CoLaO$_3$ (Pnma) | DFT (r2SCAN) | density 7.40 g/cm³ [expt.: CoLaO3 (R-3c): density = 7280 kg/m³ (298 K, from lattice constants)]
AlLiK$_2$P$_2$ (Ibam) | DFT (r2SCAN) | electronic permittivity by r2SCAN 5.32
Cs$_3$HTe$_2$ (P2$_1$/c) | r²SCAN+rVV10 | bulk modulus 11 GPa
A15 PtTi$_3$ (3 2 1) surface | r²SCAN+rVV10 | work function 3.70 eV
In$_4$P$_6$S$_{18}$ (P2$_1$/c) | r²SCAN+rVV10 | bulk modulus 28 GPa
Ag16GaAl15Te8Se24 (P1), (110) surface | DFT (r2SCAN) | surface energy 0.42 J/m²
Ti8GeSi7 (P-1) | DFT (r2SCAN) | density 4.55 g/cm³ | energy above competing phases 8 meV/atom | cohesive energy 5.40 eV/atom | states at Fermi level 0.24 per eV per atom
Cd$_3$Se$_2$S (Cc), copper at an interstitial site | r²SCAN+rVV10 | volume that one added Cu atom takes up 17.4 Å³ | change of the cell's net moment with one Cu atom added 0.00 μB
WHf$_7$O$_{16}$ (P1) | DFT (r2SCAN) | bulk modulus 235 GPa
Mo3N2 (Immm), (010) surface | r²SCAN+rVV10 | work function 4.58 eV
ordered MgSe$_{0.5}$S$_{0.5}$ (R$\bar{3}$m) | hybrid DFT (HSE06) | calculated band gap 2.90 eV
CuAg$_2$PO$_4$ (1 1 1) surface (P1) | DFT (r2SCAN) (remark: may be polar) | surface energy 0.51 J/m²
Ga$_2$ZnSiAs$_4$ (1 0 2) surface (I$\bar{4}$2m) | RPBE (remark: relaxed again to a volume 8% larger than its try's) | adsorption energy of H by RPBE -0.11 eV
Al$_{24}$PtTi$_7$ (2 1 2) surface (P4/mmm) | DFT (r2SCAN) | surface energy 1.65 J/m²
AgBSe$_2$ (I$\bar{4}$2d) | hybrid DFT (HSE06) | energy of formation -0.15 eV per atom
LaSbS$_3$ (P2$_1$/c) | r²SCAN+D4 | energy of formation -1.38 eV per atom